Calculated properties

HISS+SOC run on CsK3AuCl3 [#221], +1.5% biaxial strain in the (111) plane finished: computed E_gap = 4.3 eV